crystal  space group  system  functional  result
Ag2 Cu1 S4 Sn1  I-4  substitutional Al on the Sn site, 1 of 4 replaced  DFT-r2SCAN  substitution energy E_sub -1.3 eV
Ga3 In1 S1 Se2 Te1  Pm  -  r2SCAN+D3(BJ)  hole conductivity effective mass (directional harmonic mean) 0.307 m_0; ΔH_mix relative to Ga4TeSe2S (P2/m) and In4TeSe2S (P2/m) 20.93 meV atom⁻¹
Ni3 Rh1  Pmmn  -  DFT-PBEsol  volume per atom 11 Å³ per atom
Cd1 Hg2 Se3  Cmc21  -  vdW-DF2  volume per atom 32 Å³ per atom
Co2NiAg  I4/mmm  (100) surface, 3.6 Å film  DFT-r2SCAN  total magnetic moment per atom 1.2 μ_B/atom
Pd2Cu3  C2/m  neutral O interstitial, 30-atom cell  SG4  average DOS within approximately ±0.4 eV of the Fermi level 0.504 states/eV per atom
O5 Sc2 Sr2  C2/m  -  SevenNet-l3i5+D3(BJ) (machine-learned potential)  volume per atom 15 Å³ per atom
V2AgO6  P-1  (100) surface, 10.4 Å film  DFT-r2SCAN  calculated band gap 0.3 eV